Simulation summary

| compound | symmetry | case | method | remark | result |
|---|---|---|---|---|---|
| MgScNi₄ | F4̄3m, cubic | neutral nickel vacancy, 24-atom supercell | HISS | - | density of states within about 0.4 eV of the Fermi level 0.453 states/eV per atom |
| Fe₄ZnGaC₂ | P6̄m2, hexagonal | neutral zinc vacancy, 32-atom supercell | r2SCAN | - | density of states within about 0.4 eV of the Fermi level 0.452 states/eV per atom; spin polarisation near the Fermi level -50.08 %; net spin moment of the cell 24.19 μB; largest spin moment on one atom 1.719 μB |
| Ti₃Nb₂Ru₆Al | Pmm2, orthorhombic | vanadium substitutional on titanium (next to 8 Ru), substitution level 1/6 | r2SCAN | doubtful: the average over energy may be far from the value at the Fermi level itself, and can even change the other way | density of states within about 0.4 eV of the Fermi level 0.623 states/eV per atom |
| NbRhCo₂ | P4/mmm, tetragonal | iron substitutional on rhodium, substitution level 1/8 | r²SCAN+rVV10 | doubtful: the cells may differ in a second way, such as a distortion that only some of them made, so their differences needn't come from the stated change | density of states within about 0.4 eV of the Fermi level 0.677 states/eV per atom |
| PdTe2 | P-3m1 | I substituting for Te, 5.56% I | r²SCAN+SOC | - | density of states within about 0.4 eV of the Fermi level 0.481 states/eV per atom |
| T′-La₄Ni₃O₈ | - | iron substitutional on nickel (site 1 of 2), substitution level 1/6 | r2SCAN | - | density of states within about 0.4 eV of the Fermi level 0.100 states/eV per atom; spin polarisation near the Fermi level 12.93 %; net spin moment of the cell 7.981 μB; largest spin moment on one atom 3.335 μB |
| Zr₄AuAs | P4/mcc, tetragonal | - | r2SCAN | - | density of states within about 0.4 eV of the Fermi level 0.737 states/eV per atom |
| AgCu8In3 | Cm | neutral In vacancy (next to 1 Ag, 12 Cu and 3 In), 36-atom cell | MS0 | - | density of states within about 0.4 eV of the Fermi level 0.354 states/eV per atom |
| MgMoPd6 | P4/mmm | Cu substituting for Pd (next to 4 Mo and 8 Pd), 1 in 24 | r²SCAN+D3(BJ) | - | density of states within about 0.4 eV of the Fermi level 0.465 states/eV per atom; spin polarisation near the Fermi level 31.70 %; net spin moment of the cell 2.951 μB; largest spin moment on one atom 0.689 μB |
| Mn3AlB4 | Pmmm | neutral Al vacancy, 32-atom cell | WC | - | density of states within about 0.4 eV of the Fermi level 0.529 states/eV per atom; spin polarisation near the Fermi level 14.57 %; net spin moment of the cell 7.746 μB; largest spin moment on one atom 1.488 μB |
| Ir₂AuTe₄ | Fd3̄m, cubic | bromine substitutional on tellurium, substitution level 1/32 | BEEF-vdW | - | density of states within about 0.4 eV of the Fermi level 0.366 states/eV per atom |
| Pd₆Ag₂B | Fm3̄m, cubic | neutral boron vacancy, 36-atom supercell | r2SCAN | doubtful | density of states within about 0.4 eV of the Fermi level 0.637 states/eV per atom |
| LiMgSc₈Ag₂Zn₄ | P2/m, monoclinic | - | BEEF-vdW | - | density of states within about 0.4 eV of the Fermi level 1.022 states/eV per atom |
| TiTaCo₃Cu | R3m, rhombohedral | - | PBEsol | - | density of states within about 0.4 eV of the Fermi level 1.339 states/eV per atom |
| PtNiCuRu | Imm2, orthorhombic | - | HSE06 | doubtful | density of states within about 0.4 eV of the Fermi level 0.799 states/eV per atom |
| Ta₂NbNi₃Al₆ | Cm, monoclinic | neutral tantalum vacancy (next to 7 Al, 5 Ni and 2 Ta), 36-atom supercell | HISS | - | density of states within about 0.4 eV of the Fermi level 0.417 states/eV per atom |
| GdFe2 | Fd-3m | neutral Gd vacancy, 24-atom cell | r2SCAN | - | density of states within about 0.4 eV of the Fermi level 0.892 states/eV per atom; spin polarisation near the Fermi level -59.42 %; net spin moment of the cell 82.36 μB; largest spin moment on one atom 6.540 μB |
| Zr₂Pd₄ZnAl | P3̄m1, trigonal | cobalt substitutional on palladium (next to 4 Pd, 3 Zn and 4 Zr), substitution level 1/16 | r²SCAN+rVV10 | - | density of states within about 0.4 eV of the Fermi level 0.543 states/eV per atom |
| ordered Zr₀.₅Ti₀.₅TaN₂ | Pmm2, orthorhombic | - | HSE06 | - | density of states within about 0.4 eV of the Fermi level 0.268 states/eV per atom |
| Y₂RuNi | P4/mmm, tetragonal | tantalum substitutional on yttrium, substitution level 1/16 | TM | - | density of states within about 0.4 eV of the Fermi level 0.526 states/eV per atom |
| Ca₂AuAg | Fm3̄m, cubic | - | r2SCAN | - | density of states within about 0.4 eV of the Fermi level 0.600 states/eV per atom |
| Y₅NiSe₄ | I4/m, tetragonal | carbon substitutional on selenium, substitution level 1/12 | PBEsol | - | density of states within about 0.4 eV of the Fermi level 0.604 states/eV per atom |
| Nb₃Ni | Pm3̄n, cubic | cobalt substitutional on nickel, substitution level 1/8 | HSE06 | - | density of states within about 0.4 eV of the Fermi level 0.775 states/eV per atom |
| Cr₆AlP | Pm3̄, cubic | - | r²SCAN+SOC | - | density of states within about 0.4 eV of the Fermi level 0.652 states/eV per atom |